DFT results

amorphous In-Ga-Zn oxide (In:Ga:Zn = 2:1:1), Ga atom (bonded to 4 O; 3.46 Å from the defect) at an O vacancy (charge +2; the missing O was bonded to 3 In and 1 Zn; nearest metals In at 2.2 Å, In at 2.4 Å, In at 2.4 Å, Zn at 2.9 Å and Ga at 3.5 Å) | r2SCAN meta-GGA (remark: such values missed their lab check; a learned potential made the glass; includes a lasting rearrangement of the glass) | quadrupole coupling C_Q of ⁷¹Ga 18.4 MHz | field-gradient asymmetry η 0.54
α-Al2O3 in R-3c, Hf on Al's site next to a vacancy of Al, charge +1, spin 3/2, about C1 symmetry, nucleus: O with 4 Al at 1.87 to 1.99 Å, 4.85 Å from the atom with the most spin | HSE06 hybrid DFT (remark: the ground state is unsure) | isotropic ¹⁷O hyperfine coupling a -10.1 MHz | axial ¹⁷O hyperfine coupling b (A∥ = a + 2b) -8.03 MHz | quadrupole coupling eQVzz/h of ¹⁷O 3.15 MHz | field-gradient asymmetry η 0.72 | net spin on the atom (in its Voronoi cell) 0.137 electrons | net s spin on the atom (in its PAW sphere) 0.005 electrons
C54-TiSi2(111) surface step SiH3Cl(a) → SiH2Cl(a) + H(a) (Si-terminated, 1.7 C6H6/nm² preadsorbed), 1.82 nm² cell | harmonic transition-state theory on r²SCAN+rVV10//rev-vdW-DF2 (remark: the same calculation in rev-vdW-DF2 missed its lab check on clean surfaces' barriers; a pose with a barely broken bond is lower; an adsorbed state may be short-lived) | log10 of the forward rate constant in s⁻¹ (200 °C) 12.3 | log10 of the forward rate constant in s⁻¹ (300 °C) 12.4 | log10 of the forward rate constant in s⁻¹ (400 °C) 12.5
CH3Cl(ads) → CH3(ads) + Cl(ads) on Al-terminated D023-ZrAl3(110) | r²SCAN+rVV10//rev-vdW-DF2 (remark: not checked against measurements) | reaction energy (each species adsorbed separately) -2.15 eV
amorphous Ga2O3, Ga atom (bonded to 5 O; 2.48 Å from the defect) at interstitial H (charge -1; as a hydroxyl; nearest metals Ga at 2.5 Å, Ga at 2.5 Å, Ga at 2.7 Å, Ga at 2.9 Å and Ga at 3.1 Å) | r2SCAN meta-GGA (remark: not checked against measurements; a learned potential made the glass; metals trap two of the electrons; without the cell's charged background, about 0.2 eV higher per unit of positive charge; with the core hole its sign may differ) | initial-state Ga 1s binding-energy shift (relative to its element's mean in the defect-free film) 0.04 eV | initial-state Ga 1s binding-energy shift (relative to the same atom without the defect) 0.39 eV
wurtzite GaN with Be on 16.7% of the cation sites and Si on 16.7% of the cation sites, stress-free, one quasi-random Ga32Be8Si8N48 cell, uniform polarization reversal through the layered hexagonal structure | HSE06 on r²SCAN+rVV10 geometries (remark: not checked against measurements) | switching barrier 485.7 meV per formula unit
a-InGaZnO (In:Ga:Zn = 2:3:1), In atom (bonded to 5 O; 2.50 Å from the defect) at an O vacancy with one H 6.0 Å away (charge -1; as H on metal; the missing O was bonded to 1 In and 2 Ga; the metals nearest to the vacant site are In at 2.0 Å, Zn at 2.3 Å, Ga at 2.5 Å, Ga at 3.0 Å and In at 3.1 Å) | HSE06 on r²SCAN geometries (remark: such values missed their lab check, which had only other elements; a learned potential made the glass; it may ionize in a larger cell; metals trap two of the electrons, and in HSE06 such forms are almost never as stable as charge +1) | quadrupole coupling C_Q of ¹¹⁵In 146 MHz
OH-terminated α-cristobalite SiO2(101) bearing 4.9 single Si–OH groups per square nanometer, surface O atom (bonded to Si, and to Zr of the adsorbate; 0.4 Å below the adsorbate-free surface's top heavy atom) beside the adsorbed product of the step O-Zr(NMe2)3* + O3 → O-Zr(NMe2)2(NMeCH2-OOOH)* (earlier: Zr(NMe2)4 binds at O-H and loses NMe2 as HNMe2), coverage 0.61 per nm² | HSE06 ΔSCF on r²SCAN+rVV10 geometries (remark: its lab check passed, but had no case like this; the product may have lower forms) | core-level O 1s binding energy (from the vacuum level of the adsorbate-free surface, calibrated to one measured line) 536.34 eV | core-level O 1s binding-energy shift (relative to the substrate's own line) -1.61 eV
interstitial H near the interface of HfSiO4 on Si(001), 0.2 Å into the amorphous HfSiO4 from interface 2, the lower (001) face of Si against HfSiO4, bonded to 1 O at charge +1, bonded to 1 Si at charge -1 | HSE06 hybrid DFT (remark: one site in one model; this method missed its lab check) | transition level above valence band of Si (0/-1) 0.71 eV | transition level below conduction band of Si (0/-1) 0.41 eV | transition level above valence band of amorphous HfSiO4 (0/-1) 4.04 eV | transition level below conduction band of amorphous HfSiO4 (0/-1) 1.85 eV
Si3H8(ads) → SiH3SiHSiH3(ads) + H(ads) on Si-terminated PtSi(011), axes b < a < c, at an Cl precoverage of 6.3 nm⁻², 1.58 nm² cell | RPBE//rev-vdW-DF2 (remark: the surface itself rearranges) | reverse activation barrier from the separately adsorbed products 0.55 eV | energy of the transition state relative to the gas-phase reactant 2.08 eV
a-ZrO2, reaction Zr-O + H2S → Zr-SH + H-O of one molecule with one Zr-O bond, at one 2.04 Å bond picked as typical, with the attacked Zr bonded to 6 O, and the leaving O to 3 Zr at angles of 106° and 142° to the bond | r²SCAN on r²SCAN+rVV10 geometries (remark: not checked against measurements; a learned potential made the glass; other bonds change too; the search is unsure in glasses with a metal) | energy of the molecule beside the bond before it reacts (relative to the free gas and the empty glass) 2.65 eV
amorphous In2O3, O atom (neighbours In at 2.12 Å (which has 6 O), In at 2.13 Å (5 O), In at 2.17 Å (6 O), In at 2.17 Å (6 O)), defect-free, quenched sample 6 | HSE06 ΔSCF on r²SCAN geometries (remark: not checked against measurements; a learned potential made the glass) | core-level O 1s binding-energy shift (relative to its element's mean in the defect-free film) 0.02 eV
product complex for the gas-phase protonolysis reaction ScCl3 + HBr → ScBrCl2 + HCl, singlet | ωB97X-D3(BJ) | Sc-Cl distance (bond that the reaction breaks) 2.63 Å | Sc-Cl Mayer bond order (bond that the reaction breaks) 0.38 | H-Br distance (bond that the reaction breaks) 2.74 Å | H-Br Mayer bond order (bond that the reaction breaks) 0.03 | Sc-Br distance (bond that the reaction forms) 2.46 Å | Sc-Br Mayer bond order (bond that the reaction forms) 0.98
amorphous Ga-Zn oxide (Ga:Zn = 1:5), O atom (bonded to 1 Ga and 3 Zn; 3.65 Å from the defect) at an O vacancy holding one H (charge +1; as H on metal; the missing O was bonded to 1 Ga and 2 Zn; nearest metals Ga at 1.7 Å, Zn at 1.9 Å, Zn at 2.1 Å, Ga at 3.2 Å and Zn at 3.2 Å) | LAK on r²SCAN geometries (remark: such values missed their lab check; a learned potential made the glass) | quadrupole coupling C_Q of ¹⁷O 2.74 MHz
wurtzite AlN in P63mc, Ti on Al's site next to Zr on Al's site, charge 0, spin 1, about Cs symmetry, nucleus: Ti with 4 N at 1.99 to 2.10 Å, part of the defect and with the most spin | DD-PBE0 on HSE06 geometries (remark: the ground state is unsure) | net spin on the atom (in its Voronoi cell) 1.091 electrons
a shorted capacitor of tetragonal (P4mm) BaTiO3 (001) on SrO-ended SrRuO3(001) and under Au(001), 17 cation planes thick, ending in TiO2, cubic perovskite SrRuO3 and fcc Au strained to fit the film, abrupt single-domain model, polarized away from the top interface | r²SCAN+rVV10 (remark: not checked against measurements; sensitive to the k-mesh; a band edge is near the Fermi level in r2SCAN+rVV10, so carriers may spill into the film) | electric displacement field in the film's middle 33.4 μC/cm²
shorted MIM capacitor with a wurtzite AlN(0001) dielectric and Pt(111) electrodes, 8 cation planes thick, fcc Pt strained to fit the film, abrupt single-domain model, with 1/3 N removed for each outermost cation at its top interface, at the top electrode | PBEsol with a finer k-mesh on r²SCAN+rVV10 geometries (remark: the same calculation in r2SCAN+rVV10 missed its lab check; an electrode reconstructed; includes any change in the interface's bonding) | change in the electron barrier on polarization switching (pointing away from the electrode minus toward it) 1.32 eV
rhombohedral InGaZnO4 (R3m) with B substituting for 11.1% of the Zn (1.4×10²¹ dopants per cm³), crystal with Ga and Zn in separate layers, periodic array of neutral dopants, at the undoped r2SCAN lattice, site symmetry m, no spin-orbit coupling | TASK on r²SCAN geometries (remark: not checked against measurements; another form is close in energy, and other methods may prefer it) | dopant scattering potential for electrons (rms matrix element times cell volume, between states 0.73 Å⁻¹ apart and 1.51 eV from the band edge) 14 eV Å³
diffusion of the interstitial H along the coincidence interface of Al-terminated θ-CuAl2(001) with N-terminated WC-type TaN(0001), matched at 3:15 surface cells, rotated by 15°, TaN strained by 0.1% and -3.7% | RPBE (remark: the same calculation in r2SCAN missed its lab check; an idealized interface) | migration barrier (along [010]) 0.79 eV | migration barrier (along [-100]) 0.79 eV | migration barrier in the easiest direction minus the bulk's 0.67 eV | migration barrier in the easiest direction minus the bulk's, plus the segregation energy 0.23 eV
zincblende CSi, Mn_Si, 3C polytype, charge -1, spin 2, about Cs symmetry, nucleus: C with 3 Si at 1.83 to 1.86 Å and 1 Mn at 2.01 Å, 2.01 Å from the atom with the most spin | r²SCAN on HSE06 geometries (remark: in a test radical the isotropic part was over 25% off the all-electron value) | isotropic ¹³C hyperfine coupling a -8.81 MHz | axial ¹³C hyperfine coupling b (A∥ = a + 2b) -1.31 MHz
adsorbate-free Mo(110) surface, ordered monolayer of the sulfonic acid C6H6O3S (R-SO3H → RSO3* + ½ H2, R = phenyl), 4.09 molecules per nm², 2 per cell | BEEF-vdW on rev-vdW-DF2 geometries (remark: this kind of calculation missed its lab check; such changes were mostly too negative) | change in work function on coating -2.64 eV
formation of TiCl3* and SiCl* from TiCl4* and Si* on the Si/Ti-terminated Ti5Si3 (0001) facet | r²SCAN+rVV10//rev-vdW-DF2 (remark: the same calculation in rev-vdW-DF2 missed its lab check; run without spin, with rev-vdW-DF2's change with spin added; the program warned about an electronic state; only an estimate, as no saddle converged) | activation barrier from the separately adsorbed reactants 0.75 eV
Si–Si oxidation by HO2⁻(aq) in silicon modeled as the SiH2(SiH3)-SiH3 cluster, 2 further explicit waters, etchant at 1 mol/L, multistep oxidation | ωB97M-V/SMD//B3LYP-D4 (remark: this method missed its lab check) | Gibbs energy of the reactant complex relative to the separated reactants (25 °C) 29.5 kJ/mol | Gibbs energy of the intermediate relative to the separated reactants (with the bond whole, 25 °C) 24.2 kJ/mol | Gibbs energy of the second transition state relative to the separated reactants (Si-O forms, Si-Si breaks, O-O breaks and H transfer, 25 °C) 57.7 kJ/mol | Gibbs energy of the product complex relative to the separated reactants (25 °C) -492.1 kJ/mol
amorphous ternary oxide containing indium and gallium in a mole ratio of 1 to 5, O atom (bonded to 3 Ga; 3.20 Å from the defect) at an O vacancy with one H 3.0 Å away (charge -1; as H on metal; the missing O was bonded to 3 Ga; the metals nearest to the vacant site are Ga at 1.4 Å, Ga at 1.7 Å, Ga at 2.2 Å, Ga at 3.5 Å and Ga at 3.5 Å) | LAK on r²SCAN geometries (remark: such values missed their lab check; a learned potential made the glass; metals trap two of the electrons, and in HSE06 such forms are almost never as stable as charge +1; includes a lasting rearrangement of the glass) | quadrupole coupling C_Q of ¹⁷O 3.98 MHz
amorphous ternary oxide containing gallium and zinc in a mole ratio of 1 to 2, Ga atom (bonded to 4 O; 3.23 Å from the defect) at interstitial H (charge -1; as a hydroxyl; nearest metals Zn at 2.4 Å, Zn at 2.5 Å, Zn at 2.6 Å, Zn at 2.6 Å and Ga at 3.2 Å) | r2SCAN meta-GGA (remark: not checked against measurements; a learned potential made the glass; metals trap two of the electrons, and in HSE06 such forms are almost never as stable as charge +1; includes a lasting rearrangement of the glass; without the cell's charged background, about 0.2 eV higher per unit of positive charge; with the core hole its sign may differ) | initial-state Ga 1s binding-energy shift (relative to its element's mean in the defect-free film) -0.24 eV | initial-state Ga 1s binding-energy shift (relative to the same atom without the defect) 0.21 eV
aqueous [Ni(NH3)(H2O)5]³⁺, octahedral, doublet | B3LYP-D4/C-PCM with 12 explicit outer waters | mean bond length from Ni to ammonia 1.904 Å | mean bond length from Ni to water 2.001 Å | number of hydrogen bonds donated to the outer waters 12 | number of hydrogen bonds accepted from the outer waters 1
a-InGaZnO (In:Ga:Zn = 1:3:2), Ga atom (with a share of the trapped electrons; neighbours O at 1.84, 1.85 and 1.90 Å; nearest metal Ga at 2.66 Å; 1.54 Å from the defect) at an O vacancy (charge 0; the missing O was bonded to 2 Ga and 1 Zn; nearest metals Ga at 1.5 Å, Ga at 1.6 Å, Zn at 1.9 Å, Ga at 3.5 Å and Zn at 3.5 Å) | r2SCAN meta-GGA (remark: not checked against measurements; a learned potential made the glass; with the core hole its sign may differ) | initial-state Ga 1s binding-energy shift (relative to its element's mean in the defect-free film) 0.40 eV | initial-state Ga 1s binding-energy shift (relative to the same atom without the defect) 0.46 eV
aqueous conversion of [Ce(NCS)(H2O)7]²⁺ (dodecahedral, doublet, ligand bound by 1 N) to [Ce(NCS)(H2O)8]²⁺ (capped square antiprismatic, doublet, ligand bound by 1 N), balanced by liquid water; ligand, in any protonation state: thiocyanate | r²SCAN-D4/SMD//B3LYP-D4 with no outer waters (remark: not checked against measurements; Ce's f orbital was held fixed, which can move it by several kJ/mol) | standard Gibbs energy change at 25 °C -1.3 kJ/mol
layered Ruddlesden-Popper perovskite Ba3Hf2O7, (001) film at -2% biaxial strain, space group Ccce, the ideal Ruddlesden-Popper cell's axes a ≤ b, single domain at 0 K and fixed strain | DFT (PBEsol) (remark: not checked against measurements) | mean static permittivity 28.8 | static permittivity normal to the film 25.3 | static permittivity along a 30.5 | static permittivity along b 30.5 | static permittivity along c 25.3
Si2H6* + Br* ⟶ SiH3SiH2* + HBr* on the mixed Sc-Si termination of ScSi(010) with axes c < a < b | optB88-vdW//rev-vdW-DF2 (remark: the same calculation in rev-vdW-DF2 missed its lab check; no saddle, and the path may rise further) | energy of the proposed path's top above the separately adsorbed reactants 3.10 eV
Al(CH3)3* → Al(CH3)2* + CH3* on Rh(211) precovered with 5.6 Cl atoms/nm², 1.07 nm² cell | rev-vdW-DF2 (remark: this method missed its lab check on clean surfaces' barriers; the saddle has no imaginary mode on a rigid slab; the layer rearranges into a higher form than its reference, and a lower one may exist) | energy of the transition state relative to the gas-phase reactant -1.73 eV
sphalerite (SZn), V_Zn, net spin 0 μB at charge 0 and 1 μB at charge -1 | DD-r²SCAN (remark: one charge is never the lowest (negative U); from an extrapolated curve; such values missed their lab check) | relaxation energy (charge 0, from the geometry of charge -1) 1.30 eV